DFT results

compound; space group; functional; remark; result
FeSc2TaS6; P312; r2SCAN+rVV10; -; "highest magnetic moment on any atom 3.10 μB; saturation magnetic polarisation Js 0.00 T; magnitude of the spin polarization at the Fermi level 0.00 %; energy of the lowest non-ferromagnetic order relative to the ferromagnetic state -30.5 meV per magnetic atom"
Co2NbMoS6; C2/m; r2SCAN+rVV10; -; "highest magnetic moment on any atom 2.05 μB; saturation magnetic polarisation Js 0.00 T; magnitude of the spin polarization at the Fermi level 0.00 %; energy of the lowest non-ferromagnetic order relative to the ferromagnetic state -86 meV per magnetic atom"
Sr5CoP4; P-4m2; r2SCAN; -; "highest magnetic moment on any atom 2.06 μB; saturation magnetic polarisation Js 0.00 T; energy of the lowest non-ferromagnetic order relative to the ferromagnetic state -121 meV per magnetic atom"
Ga2LaP3; P3m1; r2SCAN+rVV10; -; "highest magnetic moment on any atom 0.28 μB; saturation magnetic polarisation Js 0.00 T; magnitude of the spin polarization at the Fermi level 21 %; energy of the lowest non-ferromagnetic order relative to the ferromagnetic state 28 meV per magnetic atom"
TaTiO4; I4_1md; r2SCAN+U; -; "highest magnetic moment on any atom 0.68 μB; saturation magnetic polarisation Js 0.00 T; energy of the lowest non-ferromagnetic order relative to the ferromagnetic state -2 meV per magnetic atom"
MnLaSiB3; I4/mmm; r2SCAN; -; "highest magnetic moment on any atom 3.57 μB; saturation magnetic polarisation Js 0.00 T; magnitude of the spin polarization at the Fermi level 0.00 %; energy of the lowest non-ferromagnetic order relative to the ferromagnetic state -106 meV per magnetic atom"
Cu2BaO3; Pnma; r2SCAN+U; -; "highest magnetic moment on any atom 0.61 μB; saturation magnetic polarisation Js 0.00 T; energy of the lowest non-ferromagnetic order relative to the ferromagnetic state -50.2 meV per magnetic atom"
CrFeCuAgO4; Pmm2; r2SCAN+U; -; "highest magnetic moment on any atom 3.98 μB; saturation magnetic polarisation Js 0.00 T; energy of the lowest non-ferromagnetic order relative to the ferromagnetic state -22 meV per magnetic atom"
FeCrGe; I4/mmm; r2SCAN; -; "highest magnetic moment on any atom 3.21 μB; saturation magnetic polarisation Js 0.00 T; magnitude of the spin polarization at the Fermi level 0.00 %; energy of the lowest non-ferromagnetic order relative to the ferromagnetic state -68 meV per magnetic atom"
Na3CoO7C2; P1; r2SCAN+U; -; "highest magnetic moment on any atom 2.60 μB; saturation magnetic polarisation Js 0.00 T; energy of the lowest non-ferromagnetic order relative to the ferromagnetic state -1.8 meV per magnetic atom"
MgMn2Pd3; Pmmm; r2SCAN; -; "highest magnetic moment on any atom 4.14 μB; saturation magnetic polarisation Js 0.00 T; magnitude of the spin polarization at the Fermi level 0.00 %; energy of the lowest non-ferromagnetic order relative to the ferromagnetic state -103 meV per magnetic atom"
BiRuF7; P1; r2SCAN+rVV10; -; "highest magnetic moment on any atom 1.09 μB; saturation magnetic polarisation Js 0.00 T; energy of the lowest non-ferromagnetic order relative to the ferromagnetic state -4 meV per magnetic atom"
wolframite-type manganese molybdate; P2/c; r2SCAN; -; "highest magnetic moment on any atom 3.96 μB; saturation magnetic polarisation Js 0.00 T; energy of the lowest non-ferromagnetic order relative to the ferromagnetic state -35 meV per magnetic atom"
Fe2Zn5Cd2S10; Pma2; r2SCAN+rVV10; -; "highest magnetic moment on any atom 3.43 μB; saturation magnetic polarisation Js 0.00 T; energy of the lowest non-ferromagnetic order relative to the ferromagnetic state -447 meV per magnetic atom"
Mn4HfSi3; Cmcm; r2SCAN; -; "highest magnetic moment on any atom 2.95 μB; saturation magnetic polarisation Js 0.00 T; magnitude of the spin polarization at the Fermi level 0.00 %; energy of the lowest non-ferromagnetic order relative to the ferromagnetic state -29 meV per magnetic atom"
CuLiNaOF2; P2_1/c; r2SCAN; the magnetic order is undecided; "highest magnetic moment on any atom 0.61 μB; saturation magnetic polarisation Js 0.06 T; energy of the lowest non-ferromagnetic order relative to the ferromagnetic state -76 meV per magnetic atom"